α-cristobalite SiO2(101) with 4.9 single silanols per nm², band of the antisymmetric C-H stretch of CH3 bonded to N (the highest in wavenumber of 3 such; one mode per cell) at the reacting site after the step O-H* + Hf(NEtMe)4 → O-Hf(NEtMe)3* + HNEtMe, 1.6 nm² cell
functional: r²SCAN+rVV10
remark: the product may have lower forms
mean length of the stretching bonds: 1.090 Å
Cartesian force constant between the bond's two atoms (along the bond): 30.4 eV/Å²

isolated slab with 7 metal-atom layers built from bulk P21/c ZrO2 in the (010) orientation, pristine surface
functional: r²SCAN+rVV10
remark: not checked against measurements; the k-mesh can miss a band edge
ionisation energy (mean of both faces): 8.15 eV
electron affinity (mean of both faces): 4.18 eV
computed band gap (counting any surface states): 3.97 eV

loss of one H atom from adsorbed N(CH3)2 to the Mo(110) surface, leaving CH3NCH2* and H*
functional: harmonic transition-state theory on RPBE//rev-vdW-DF2
log10 of the forward rate constant in s⁻¹ (200 °C): 6.1
log10 of the forward rate constant in s⁻¹ (300 °C): 7.3
log10 of the forward rate constant in s⁻¹ (400 °C): 8.1
log10 of the backward rate constant in s⁻¹ (300 °C, per site at unit coverages): 0.5

gas-phase ion-pair formation e⁻ + ZnH(SMe) → ZnH⁺ + SMe⁻ + e⁻
functional: PBE0-D3(BJ)//ωB97X-D3(BJ)
remark: not checked against measurements
thermochemical threshold energy at 0 K: 9.50 eV

CoSi in P213, indium substitutional on cobalt
functional: PBEsol + defect scattering theory
remark: not checked against measurements; only the initial slope, as a whole at.% may add far less; may not be converged with the cell's size
residual resistivity in the dilute limit: 1280 μΩ cm per at.%

Ti3AlC(001)/monoclinic HfO2(001)/Ti3AlC(001), model's only Al atom bonded to seven Ti and one Hf in the electrode in a stack
functional: PBEsol on r²SCAN geometries
remark: atoms' shifts narrowly missed their lab check; one small model of the interface; the stack's own moments are left out; the frozen core made Al's shifts 12% off in test molecules
initial-state Al 2p binding-energy shift (relative to the mean line inside the electrode): 0.38 eV

bare (100) facet of NiO, top Ni atom (originally bonded to 5 O) carrying 2 hfac (the surface has 2 H on its O atoms), lateral cell area of 1.38 nm²
functional: r²SCAN+rVV10
remark: crowded by its periodic images
Bader charge of the Ni atom: 1.30 e
total Bader charge of the ligands: -1.65 e
outward displacement of the Ni atom: 2.04 Å
length of the Ni atom's shortest bond to the surface: 1.96 Å
number of the Ni atom's remaining bonds to the surface: 1

InN in P63mc, γ-line for a rigid shift of 1/3[-12-10] on the (10-10) plane, p-type with p = 10×10²⁰ /cm³, glide between planes spaced 2.05 Å
functional: PBEsol on r²SCAN geometries
remark: not checked against measurements
unstable stacking fault energy (relaxed only along the normal): 1396 mJ/m²

gas-phase ion-pair formation e⁻ + SiH2(NHMe2) → SiH2⁻ + HNMe2⁺ + e⁻
functional: PBE0-D3(BJ)//ωB97X-D3(BJ)
remark: not checked against measurements
thermochemical threshold energy at 0 K: 8.31 eV

substitutional As on the Si site at the Si-terminated CoSi2(111)/Ru(0001) coincidence interface, 0.86 nm² of interface per solute atom, supercell with 7:13 surface cells, rotation angle 5.2°, in-plane strains in Ru of 2% and 2%
functional: DFT (PBEsol)
remark: the same calculation in r2SCAN missed its lab check; an idealized interface, with no sites tried inside the Ru; the conductor would break within itself first
Rice-Wang change in the work of separation per solute atom (negative if embrittling) (solute on the CoSi2 fracture surface): -1.14 eV

Pd2Si (10-10) surface in P-62m, outer planes as cut: Si/Pd/Pd/Si at depths of 0.0/0.3/1.5/1.9 Å
functional: r²SCAN+rVV10//rev-vdW-DF2
remark: not checked against measurements
surface energy (at mid-range chemical potentials): 2.37 J/m2

bixbyite In2O3 in Ia-3, Mo on In's site, on the In site with 6 O neighbours at a mean 2.19 Å, net spin 0 μB at charge +3 and 1 μB at charge +2
functional: DD-r²SCAN + one-dimensional multiphonon theory with HSE06 coupling
remark: from an extrapolated curve; other routes probably dominate; such values missed their lab check badly, and real capture can be far faster
direct multiphonon capture cross-section at 300 K (electron capture at charge +3): 2.6e-16 cm²

GaP in F-43m, (111) intrinsic stacking fault, ε_zz = −3% (z ∥ plane normal), enthalpy at the corresponding fixed σ_zz
functional: LDA on r²SCAN geometries
remark: not checked against measurements
fault energy: 63.2 mJ/m²

HBr adsorbed on hydroxylated monoclinic HfO2(001), with 7.6 bridging OH per nm², coverage 0.95 per nm², reacted: split into Br (on Hf) and H (on O), 1 Br-H bond opened
functional: ωB97M-V//r²SCAN+rVV10
remark: not checked against measurements; other products may be lower
reactive adsorption energy from the gas (negative if exothermic): -1.77 eV

reconstructed fluorinated wurtzite ZnO(10-10) surface bearing F, after adsorption of 1.5 HF molecules per nm², reaction HF(g) → HF(surface, split or whole), lateral cell area of 1.34 nm²
functional: r²SCAN+rVV10
remark: not checked against measurements; a rebuilt layer, which a real surface needn't reach
mean reaction energy (from zero up to this coverage): -1.49 eV
mean reaction energy (from 0.7 per nm² up to this coverage): -1.40 eV

polar orthorhombic (Pca21) ZrO2 with Al on 6.25% of the cation sites and W on 3.12% of the cation sites, fully relaxed, single Zr29Al2WO64 SQS
functional: DFT (PBEsol)
remark: not checked against measurements
lattice constant a: 5.279 Å
lattice constant b: 5.021 Å
lattice constant c: 5.056 Å